Calculated properties

slab model of the orthorhombic Pca21 Hf₀.₅Zr₀.₅O₂ (001) surface (free-standing, 6 cation layers), polar along c, Hf and Zr alternating plane by plane, 1×2 supercell, 2 OH⁻ added to the positive end and 2 H⁺ added to the negative end of the polarization, 2 Sm replacing Hf and 1 missing O per 53 Å² cell, dopants placed in the outermost cation layer at the positive end by r²SCAN+rVV10 (remark: not checked against measurements; includes a lasting rearrangement of the host) → E_sol(Sm), bixbyite Sm₂O₃ consumed, monoclinic HfO₂ released -0.537 eV per Sm
slab model of the orthorhombic Pca21 HfO₂ (100) surface (free-standing, 6 cation layers), c-axis polarization, clean 1×2 cell, 2 substitutional Sm on Hf and 1 O vacancy per 51 Å² cell, dopants at mid-thickness by one-shot HSE06 on r²SCAN+rVV10 orbitals and geometries (remark: not checked against measurements; the doped film is only metastable; includes a rearrangement of a face) → E_sol(Sm), bixbyite Sm₂O₃ consumed, monoclinic HfO₂ released 0.744 eV per Sm